Crystal & Functional & Remark & Shortest adatom–Cu bond length at the saddle point of the hop with the lowest activation energy [Å] & Perpendicular height at the transition state for the most favourable hop, referenced to the clean surface's highest atom [Å] & Bader charge in the transition state (TS) of the easiest hop [e] & Absolute Hirshfeld spin moment of the adatom at the saddle point of the easiest hop [Bohr magnetons] \\
\hline
isolated W adatom on Cu(110) under 3% biaxial tensile strain & r²SCAN+rVV10 & functionals disagree on its spin & 2.43 & 0.96 & 0.31 & 2.59 \\